DFT results

Ru in Fm-3m was studied in optB88-vdW, where its density of states within about 0.2 eV of the Fermi level equals 1.063 states/eV per atom and its mean Fermi velocity equals 7.006 10⁵ m/s.
The (001) surface of tetragonal Si₂W in I4/mmm (film thickness 11.7 Å) was studied in WC, where its density of states within about 0.2 eV of the Fermi level equals 0.525 states/eV per atom.
Within DFT-r2SCAN, the (110) surface of tetragonal hafnium titanium nitride HfTiN₂ in P4/mmm (film thickness 4.4 Å) is found to have a density of states within about 0.2 eV of the Fermi level of 0.516 states/eV per atom.
The (100) surface of MoRuN2 in Pnnm (7.4 Å film) was studied in DFT (LDA), where its density of states within about 0.2 eV of the Fermi level equals 0.545 states/eV per atom.
The (101) surface of W2B in I4/mcm (7.2 Å film) was studied in DFT-PBEsol, where its density of states within about 0.2 eV of the Fermi level equals 0.558 states/eV per atom.
Within DFT-PBEsol, the (100) surface of tetragonal AuCuIn₄ intermetallic in I422 (film thickness 13.6 Å) (remark: doubtful) is found to have a density of states within about 0.2 eV of the Fermi level of 0.469 states/eV per atom.
tetragonal LaCuAl₃ intermetallic in I4mm was studied in DFT-PBEsol, where its density of states within about 0.2 eV of the Fermi level equals 0.282 states/eV per atom.
Within WC, the (100) surface of tetragonal zirconium copper silicide ZrCuSi₂ in P4/nmm (film thickness 7.4 Å) is found to have a density of states within about 0.2 eV of the Fermi level of 0.547 states/eV per atom.
A (11-20) film of AgCd (about 8 Å thick, with Cu for the outermost Ag) was studied in DFT-PBEsol (remark: doubtful), where its density of states within about 0.2 eV of the Fermi level equals 0.408 states/eV per atom.
3R-NbS2 in R3m was studied in rev-vdW-DF2, where its density of states within about 0.2 eV of the Fermi level equals 0.900 states/eV per atom and its mean Fermi velocity equals 2.331 10⁵ m/s.
Within SCAN, tetragonal calcium palladium arsenide CaPd₂As₂ in I4/mmm is found to have a density of states within about 0.2 eV of the Fermi level of 0.370 states/eV per atom.
Within DFT-r2SCAN, the (0001) surface of rhombohedral Nb₂WMo₂ intermetallic in R3̄m (film thickness 9.2 Å) is found to have a density of states within about 0.2 eV of the Fermi level of 0.855 states/eV per atom.